First-principles data

HSE predicts that SnBa2I6 (R-3m, rhombohedral) has a theoretical direct band gap of 2.775 eV. r2SCAN+rVV10 gives GeSn2Zn3O6 (P4mm, tetragonal) (on the lattice of CdSn2Zn3O6) a theoretical direct band gap of 2.270 eV. r2SCAN+rVV10 predicts that GaBr2 (Cm, monoclinic) (on the lattice of GaI2) has a theoretical direct band gap of 3.868 eV. GGA-PBEsol predicts that Sr3HfTiO7 (I4mm) (+1.5% biaxial strain in the (110) plane) has a theoretical direct band gap of 2.093 eV. r2SCAN+D3(BJ) predicts that SnF3Br (Pmmn, orthorhombic) has a theoretical direct band gap of 2.620 eV. GGA-PBEsol predicts that Be2Cd3Se4Te (R3m, rhombohedral) (remark: doubtful: the gap is so narrow that the bands may be crossed or inverted) has a theoretical direct band gap of 0.064 eV. HSE predicts that Al3In2As3Sb2 (Imm2, orthorhombic) (+1% biaxial strain in the (001) plane) has a theoretical direct band gap of 1.032 eV, an energy relative to the unstrained structure of 1.431 meV/atom and a mean in-plane normal stress in the tension-positive convention of 0.897 GPa. HSE predicts that InGa2AlP4 (P-42m) has a theoretical direct band gap of 2.286 eV, a polycrystalline shear modulus in the Voigt-Reuss-Hill approximation of 48.92 GPa, a Young's modulus (Voigt–Reuss–Hill average) of 122.7 GPa, an elastic modulus C11 of 127.1 GPa, an elastic modulus C12 of 60.26 GPa and an elastic modulus C13 of 60.63 GPa.